Computed values

Q: What does RPBE//rev-vdW-DF2 give for the dissociation of adsorbed SiH₄ into adsorbed SiH₃ and H on Si-precovered Mo(110) (10.7 Si atoms per nm²) (surface cell area 1.12 nm²) (remark: it binds differently on the clean surface; the clean surface's value is doubtful)?
A: The E_TS(covered) − E_TS(clean), both relative to the gas phase is 2.27 eV.

Task: estimate the ωB97M-V/SMD//B3LYP-D4 result for cleavage by HF in water of the Si–N bond of a corner Si(NH₂)-NH unit in the silicon nitride cage cluster Si₄(NH)₆ with its remaining corners capped by H (extra explicit H2O: 3, etchant: 1 mol/L, pathway: direct, no adduct) (remark: this method missed its lab check; ωB97M-V's Si-N barriers are far below those from measured etch rates).
Answer: contribution of the gas-phase electronic energy to Δ‡G at T = 25 °C 91.6 kJ/mol, contribution of implicit solvation to the free energy of activation at 25 °C -136.3 kJ/mol, zero-point component ΔE_ZPE of the Gibbs activation energy at 25 °C 8.6 kJ/mol, ΔH_therm contribution to ΔG‡(25 °C) 4.7 kJ/mol and contribution of the entropy of activation to ΔG‡ at 25 °C (−TΔS‡) 40.9 kJ/mol

Q: What does HSE06 give for B2 ZrRu (Pm3̄m) (at the r2SCAN equilibrium geometry)?
A: The ρ₀λ product (constant mean free path approximation) is 19.5 ×10⁻¹⁶ Ω m².

Task: estimate the HSE06 result for Mg on Ga's site next to interstitial F in wurtzite GaN (P63mc) (in its lowest form at each charge) (remark: not checked against measurements).
Answer: ΔE_form at ε_vol = -1.5% (hydrostatic), q = -1, E_F at VBM 233 meV, ΔE_form at ε_vol = +1.5% (hydrostatic), q = -1, E_F at VBM -229 meV, formation energy at -2% (001) biaxial strain relative to the unstrained crystal, charge state -1, Fermi level at the valence band maximum 331 meV, formation energy at +2% (001) biaxial strain relative to the unstrained crystal, charge state -1, Fermi level at the valence band maximum -493 meV, E_form(ε = -1%) − E_form(ε = 0), uniaxial σ ∥ [100], q = -1, E_F = E_V, lowest-energy orientation 13 meV and E_form(ε = +1%) − E_form(ε = 0), uniaxial σ ∥ [100], q = -1, E_F = E_V, lowest-energy orientation -110 meV

Task: estimate the ωB97X-D3(BJ) result for gaseous BBr2.
Answer: molecular dipole moment 0.39 D

Q: What does r²SCAN+rVV10 give for one triplet O2 molecule in amorphous Si-O-C network in which 9% of the atoms are C and none are H (model stoichiometry Si₄₂C₁₀O₆₄) (one supercell's bottleneck, ring window of 7 Si + 7 O atoms, centered 2.36 Å from the nearest atom of the guest-free host, minimum contact distance d(O–O) = 2.48 Å) (remark: the glass is a bond-switching model; the search can miss sites where the gas takes an electron or reacts)?
A: The length of the jump through the saddle point is 7.2 Å, the largest shift in position of a glass atom from before to after the hop is 0.1 Å, the saddle-point energy of that single hop relative to its higher-energy endpoint (lower-precision settings) is 0.61 eV and the ΔE‡ for that one hop from the deeper to the shallower site (coarser settings) is 0.74 eV.

Task: estimate the r²SCAN+SOC result for BaPd2Bi2 (P21/m) (r2SCAN structure, axes b < a < c) (remark: without dispersion, so weakly bound layers or chains may lie too far apart).
Answer: ratio λ/⟨σ⟩ of mean free path to direction-averaged conductivity (constant λ) 23.8 ×10⁻¹⁶ Ω m²

Task: estimate the r²SCAN+rVV10 result for polar orthorhombic (Pca21) Hf₀.₅Zr₀.₅O₂ with Ce on 6.25% of the cation sites ((111)-oriented film at -1% epitaxial strain, biaxial, one Hf₁₅Zr₁₅Ce₂O₆₄ special quasirandom structure, uniform switching through the Pbcm phase, oxygen ions passing through the cation planes) (remark: not checked against measurements).
Answer: polarization switching barrier 141.5 meV per formula unit, E_reversed − E_initial (dopants fixed in place) 2.9 meV per formula unit, spontaneous polarization P_s (half the switched charge along c) 67.3 μC/cm2 and P_s along the film normal 39.7 μC/cm2

Q: What does HSE06 ΔSCF on r²SCAN geometries give for a Ga atom (neighbours O at 1.80, 1.84 and 1.86 Å; H at 1.60 Å; nearest metal In at 2.83 Å; 1.6 Å from the defect) at an O vacancy holding one H (charge +1; as H on metal; the missing O was bonded to 2 Ga and 1 Zn; nearest metals Ga at 1.7 Å, Ga at 1.9 Å, Zn at 2.0 Å, In at 3.2 Å and Zn at 3.4 Å) in amorphous In-Ga-Zn oxide (In:Ga:Zn = 1:1:2) (remark: not checked against measurements; a learned potential made the glass; without the cell's charged background, about 0.2 eV higher per unit of positive charge)?
A: The Ga 2p chemical shift in binding energy, referenced to the average of all Ga sites in the defect-free film is 0.18 eV.

Q: What does RPBE on rescaled rev-vdW-DF2 geometries give for substitutional W at the Ti site 4.6 Å below the Si/Ti-terminated C54-TiSi₂(131) surface (axis convention a < b < c) (remark: the same calculation in rev-vdW-DF2 missed its lab check on pure metals)?
A: The substitution energy of W for Ti relative to bulk W and bulk Ti is 0.54 eV.

Task: estimate the binary-encounter-Bethe (BEB) theory on Hartree-Fock orbitals with an ωB97M-V threshold result for gaseous RuMeCl2 (name: dichloro(methyl)ruthenium) (remark: not checked against measurements; Hartree-Fock's electronic state may differ from DFT's).
Answer: electron-impact total ionization cross section (TICS) at 70 eV 14.0 Å², electron-impact total ionization cross section (TICS) at 100 eV 13.6 Å², electron-impact total ionization cross section (TICS) at 200 eV 10.8 Å², electron-impact total ionization cross section (TICS) at 500 eV 6.34 Å² and electron-impact total ionization cross section (TICS) at 1000 eV 3.84 Å²

Task: estimate the r²SCAN+rVV10 result for the reaction GaCl* + 2 F* → Ga vacancy + GaF2Cl(g) at a top Ga atom (originally bonded to 5 F) on amorphous GaF₃ (1.39 nm² surface cell) (remark: not checked against measurements; one site of one small amorphous model).
Answer: desorption energy (E_des) of the etch product 3.04 eV

Task: estimate the LAK ΔSCF on r²SCAN geometries result for an In atom (neighbours O at 2.09, 2.10, 2.11, 2.28 and 2.36 Å; nearest metal Ga at 2.81 Å; 2.66 Å from the defect) at interstitial H (charge +1; as a hydroxyl; nearest metals In at 2.7 Å, In at 2.7 Å, Ga at 2.8 Å, In at 2.8 Å and In at 2.9 Å) in In-Ga-O in the amorphous phase (In:Ga at. ratio 1:1) (remark: not checked against measurements; a learned potential made the glass; includes a lasting rearrangement of the glass; without the cell's charged background, about 0.2 eV higher per unit of positive charge).
Answer: In 3d chemical shift in binding energy, referenced to the average of all In sites in the defect-free film 0.44 eV

Q: What does r²SCAN give for a single F atom inserted into amorphous Ti₃₇Al₂₇C₃₆ (in one cell, at the highest saddle of the easiest endless path, with nearby atoms Al 1.78, Ti 2.06, Al 2.21 Å away, without zero-point energy) (remark: not checked against measurements; the glass itself settled at a site, which makes this unsure; a site's energy may be too low, if the glass itself settled; a most stable site has a host atom moved to another place, and a lower one may have been missed; for H in metallic glasses such barriers are mostly above the measured ones; a learned potential made the glass)?
A: The activation energy for diffusion is 1.06 eV.

Task: estimate the HISS result for interstitial Cl in amorphous In-Ga-Zn oxide (In:Ga:Zn = 4:2:3) (at a site where it rests at charge -1 as a chloride ion, with Cl bonded to Zn at 2.39 Å, In at 2.78 Å, In at 2.82 Å, Fermi level at the conduction band minimum, against ½Cl2) (remark: a learned potential made the glass; not checked against measurements; one site in one model).
Answer: formation energy of the defect in the -1 charge state -1.83 eV

Task: estimate the ωB97M-V/SMD//B3LYP-D4 result for the breaking of the silicon–oxygen bond of Si(OSiH₃)₂(OH)-OSiH₃, a cluster mimicking SiO₂, by the F⁻ anion with the NH₄⁺ cation in water (associative mechanism, 3 additional explicit waters, preformed etchant complex at 1 mol/L) (remark: this method missed its lab check).
Answer: contribution of the gas-phase electronic energy to Δ‡G at T = 25 °C -53.1 kJ/mol, contribution of implicit solvation to the free energy of activation at 25 °C 50.2 kJ/mol, zero-point component ΔE_ZPE of the Gibbs activation energy at 25 °C 10.3 kJ/mol, ΔH_therm contribution to ΔG‡(25 °C) -3.8 kJ/mol and contribution of the entropy of activation to ΔG‡ at 25 °C (−TΔS‡) 66.6 kJ/mol

Q: What does HSE06 give for a near-interface Si dangling bond (Ge, O and Si back bonds) with extra Cl in HfO₂/SiO₂/Si₀.₅Ge₀.₅(001) (Si₀.₅Ge₀.₅ strained to Si) (0.6 Å into the Si₀.₅Ge₀.₅ from interface 1, its upper (001) face against SiO₂) (remark: one site in one model; the site was built around H, so may be tight; a lower structure may be missing; not checked against measurements)?
A: The E_pass (vs. Cl₂ molecules, E_F at Si₀.₅Ge₀.₅ midgap, exothermic if negative) is -2.49 eV and the passivation reaction energy (negative if exothermic) from HCl, releasing 1/2 H2 (Fermi level at mid-gap of Si0.5Ge0.5) is -1.52 eV.

Q: What does a collision-limit estimate on ωB97M-V//PBE0-D3(BJ) give for the gas-phase reaction W(CO)5(PH3) → W(CO)5 + PH3 (remark: not checked against measurements)?
A: The log10 k_∞ (s⁻¹), upper bound, 200 °C is 0.3, the log10 k_∞ (s⁻¹), upper bound, 300 °C is 3.4 and the log10 k_∞ (s⁻¹), upper bound, 400 °C is 5.6.

Task: estimate the rev-vdW-DF2 result for the reaction (Cp)* → CHCHCHCHCH* on Al-terminated θ-CuAl2(001).
Answer: C–C separation in the transition state of the bond undergoing scission 2.34 Å, imaginary frequency of the transition state (magnitude, rigid slab) 359 1/cm, q_ads(TS), net Bader charge -2.22 e and ΔE_ZPE‡ for the forward reaction -0.13 eV

Task: estimate the ωB97M-V//ωB97X-D3(BJ) result for anion dissociation (NbFCl₃⁻ → NbCl₃⁻ + F, gas phase) (remark: not checked against measurements).
Answer: fragmentation energy at 0 K 5.79 eV

Task: estimate the r²SCAN on r²SCAN+rVV10 geometries result for a surface Si atom (bonded to O and 2 C, and to O of the adsorbate; 1.4 Å below the adsorbate-free surface's top heavy atom) beside reacted acetic acid (turned into C3H7O2 (with CH3 from the slab, on Si)) on (101)-oriented α-cristobalite SiO₂ with surface concentrations of 2.4 × 10¹⁴ OSi(CH3)3/cm² and 2.4 × 10¹⁴ OH/cm² (adsorption density 0.61 nm⁻²) (remark: one of several forms of this termination; other products may be lower).
Answer: ground-state q_Bader(Si) 3.01 e and Bader charge on Si in the core-hole state, including the charge of the hole 2.61 e

Task: estimate the B2GP-PLYP-D3(BJ)//ωB97X-D3(BJ) result for the gas-phase dissociative electron attachment e⁻ + GeMeEt → GeEt + CH3⁻ (remark: not checked against measurements).
Answer: thermochemical threshold at 0 K 2.74 eV

Q: What does LAK on r²SCAN geometries give for a Zn atom (bonded to 4 O; 3.42 Å from the defect) at an O vacancy holding one H (charge +1; as H on metal; the missing O was bonded to 2 In and 2 Zn; nearest metals Zn at 2.2 Å, In at 2.2 Å, Zn at 2.6 Å, Zn at 2.6 Å and In at 2.7 Å) in amorphous mixed oxide of indium, gallium and zinc in the atomic proportions 5:1:6 (remark: such values missed their lab check; a learned potential made the glass)?
A: The ⁶⁷Zn NMR quadrupolar coupling parameter C_Q is -13.1 MHz.

Q: What does scalar-relativistic r²SCAN give for the isolated neutral Ni–Pt diatomic system (energetically most favorable electronic state identified)?
A: The highest occupied molecular orbital (HOMO) energy at r = 1.4 Å is -4.14 eV, the highest occupied molecular orbital (HOMO) energy at r = 1.5 Å is -4.06 eV, the highest occupied molecular orbital (HOMO) energy at r = 1.6 Å is -4.09 eV, the highest occupied molecular orbital (HOMO) energy at r = 1.8 Å is -4.45 eV and the highest occupied molecular orbital (HOMO) energy at r = 2 Å is -4.79 eV.

Task: estimate the rev-vdW-DF2 result for the band of the rock of CH3 bonded to Si (mixed with the rock of CH3 bonded to Ru and Si; one mode per cell) at the reacting site before the step Cl* + SiMe3* → SiMe3Cl (earlier: SiMe3Cl dissociates at its bond to Cl) on bare Ru(0001) surface (cell area 1.0 nm²) (remark: such values missed their lab check in r2SCAN+rVV10).
Answer: harmonic vibrational frequency 803 1/cm

Q: What does rev-vdW-DF2 give for POF3 adsorbed on Co(0001) (remark: this method missed its lab check; some starts fell apart, so it may be short-lived)?
A: The E_ads (negative if bound) is -0.33 eV and the formation energy referenced to gas-phase H₂O, PH₃, HF and H₂ is -2.07 eV.

Task: estimate the HSE06 ΔSCF on r²SCAN+rVV10 geometries result for an I atom (bonded to C, and to Hf of the surface) of intact adsorbed EtI on HfO₂ (amorphous, 6.7 surface OH per nm²) (adsorption density 0.84 nm⁻²) (remark: its lab check passed, but had no case like this; one small patch, and a learned potential made the glass).
Answer: I 3d5/2 XPS binding energy referred to the vacuum level of the surface before adsorption and calibrated to a single measured peak 625.41 eV

Q: What does GGA-PBEsol give for the band of the wag of NH2 bonded to two Si (one mode per cell) at the reacting site after the step N-MoCl4* + NH3 → N-MoCl3(NH2)* + HCl (earlier: MoCl5 binds at N-H and loses Cl as HCl; one surface proton had also moved) on β-Si₃N₄(0001) (NH₂: 6.0 nm⁻², NH: 6.0 nm⁻²) (cell area 1.5 nm²) (remark: not checked against measurements; the product may have lower forms)?
A: The IR intensity per cell with the field normal to the surface is 6.4 km/mol.

Task: estimate the HSE06 on r²SCAN geometries result for a Ga atom (bonded to 4 O; 2.99 Å from the defect) at interstitial H (charge +1; as a hydroxyl; nearest metals Ga at 2.4 Å, Zn at 2.5 Å, Zn at 2.7 Å, Zn at 2.8 Å and Ga at 2.9 Å) in amorphous InGaZnO₄ (remark: such values missed their lab check; a learned potential made the glass; includes a lasting rearrangement of the glass).
Answer: ⁷¹Ga QCC (C_Q) 23.1 MHz

Q: What does r²SCAN give for an O atom (bonded to 1 In and 2 Ga at 1.82 to 2.07 Å) in amorphous mixed oxide of indium, gallium and zinc in the atomic proportions 1:4:1 (quenched structure 1, no defects) (remark: such values missed their lab check; a learned potential made the glass)?
A: The ¹⁷O NMR quadrupolar coupling parameter C_Q is 6.41 MHz and the electric-field-gradient (EFG) asymmetry η is 0.41.

Task: estimate the HSE06 on r²SCAN geometries result for an O atom (bonded to 1 In and 2 Ga; to 1 In, 2 Ga and 1 Zn without the defect; 2.22 Å from the defect) at an O vacancy holding two H (charge 0; as two H on metals; the missing O was bonded to 1 In, 1 Ga and 1 Zn; nearest metals Zn at 1.5 Å, Ga at 2.0 Å, In at 2.2 Å, Ga at 2.8 Å and Zn at 3.7 Å) in amorphous mixed oxide of indium, gallium and zinc in the atomic proportions 2:1:1 (remark: such values missed their lab check; a learned potential made the glass).
Answer: ¹⁷O NMR quadrupolar coupling parameter C_Q 5.20 MHz

Q: What does HSE06-D3(BJ)//r²SCAN+rVV10 give for the ligand transfer F* + SiCl4 → Cl* + SiFCl3, which hands Cl to a top Ga atom (originally bonded to 3 F and 2 O; already with 2 Cl in place of as many F) on β-Ga₂O₃(010) slab with a fluorinated surface holding 11.6 F per nm² (1.37 nm² surface cell) (remark: not checked against measurements; other bonds change too; the surface is metastable, as it has a lower form)?
A: The energy change of reaction, separated reactants to products after desorption is -0.47 eV, the ΔE_rxn (separated reactants → adsorbed products, before desorption) is -0.91 eV and the energy of the desorbed gaseous product relative to its adsorbed state is 0.43 eV.